We ran rev-vdW-DF2 on the surface reaction cyclo[CCHCH2CHCHCHCH2CH](ads) → cyclo[CCCH2CHCHCHCH2CH](ads) + H(ads) on Rh(111) and found that its TS C···H distance (bond cleavage) is 1.57 Å, its abs(ν_imag) at the TS, rigid slab is 815 1/cm, its net adsorbate charge at the transition state from Bader analysis is -0.39 e and its ZPVE correction to the forward barrier height is -0.13 eV. When dissociation of adsorbed cyclo[C(CH(CH3)2)CH2CH2CH(CH3)CH2CH2] into cyclo[C(CH(CH3)2)CH2CH2CH(CH3)CH2CH]* and H* on Ru(10-15) is calculated with rev-vdW-DF2, the TS C···H distance (bond cleavage) is 1.43 Å, the abs(ν_imag) at the TS, rigid slab is 609 1/cm, the net adsorbate charge at the transition state from Bader analysis is -0.12 e and the ZPVE correction to the forward barrier height is -0.09 eV. We ran rev-vdW-DF2 on CH2CCH2* → CH2CCH* + H* on Mo(111) and found that its TS C···H distance (bond cleavage) is 1.46 Å, its abs(ν_imag) at the TS, rigid slab is 815 1/cm, its net adsorbate charge at the transition state from Bader analysis is -1.54 e and its ZPVE correction to the forward barrier height is -0.15 eV. We ran rev-vdW-DF2 on CH3C(C)CH2* → CH3C(C)CH* + H* on Ir(111) and found that its TS C···H distance (bond cleavage) is 1.46 Å, its abs(ν_imag) at the TS, rigid slab is 752 1/cm, its net adsorbate charge at the transition state from Bader analysis is -0.37 e and its ZPVE correction to the forward barrier height is -0.13 eV.